First-principles data

Formula  Symmetry  System  Method  Remark  Conduction-band effective mass [m_e]
delafossite-type CuTaN2  -  -  RPBE+U  doubtful  0.43
Mg2Cd3Te5  R3m, no. 160  under uniaxial strain of +2% in the [0001] direction, other dimensions fixed  r2SCAN  -  0.13
orthorhombic WSnO4  -  (010) plane strained biaxially by -1.2%  r2SCAN  -  1.73
AlInN2  Cm, no. 8  (001) plane strained biaxially by +1.5%  r2SCAN  -  0.18
Mg2PBr  R3m, no. 160  -  vdW-DF-cx  -  0.19
Sr2LaTaO6  Pmm2, no. 25  at 2 GPa  PBEsol  doubtful: two programs disagree under PBEsol  0.50
HfSi2N4  R3m, no. 160  (11-20) plane strained biaxially by -1%  PBEsol  -  0.51
Pb2CaMoO6  Fm-3m, no. 225  -  revTPSS  -  0.70